When the reaction CH2CC* → CHCC* + H* on Si-terminated NbSi2(10-12) is calculated with harmonic transition-state theory on RPBE//rev-vdW-DF2 (remark: the surface itself rearranges), the log10 of the backward rate constant in site⁻¹ s⁻¹ at 300 °C and unit coverages is 3.7. When the surface reaction MoO₂(C₂H₅)I(ads) + H(ads) → MoO₂I(ads) + C₂H₆(ads) on Mo(110) is calculated with harmonic transition-state theory on RPBE//rev-vdW-DF2 (remark: a bond is so stretched that an adsorbate may be little more than its pieces; only an estimate, as no saddle converged), the log10 of the backward rate constant in site⁻¹ s⁻¹ at 300 °C and unit coverages is 10.9. We ran harmonic transition-state theory on optB88-vdW//rev-vdW-DF2 on the reaction SiBrCH3* → CH3* + SiBr* on Si-terminated C54-TiSi2(111) (remark: the same calculation in rev-vdW-DF2 missed its lab check on barriers; a lower minimum than the products' lies just after the saddle) and found that its log10 of the backward rate constant in site⁻¹ s⁻¹ at 300 °C and unit coverages is 5.7. We ran harmonic transition-state theory on rev-vdW-DF2 on the bond scission of adsorbed BHCl that gives BCl* and H* on ruthenium (0001) (remark: this method missed its lab check on barriers) and found that its log10 of the backward rate constant in site⁻¹ s⁻¹ at 300 °C and unit coverages is 10.2.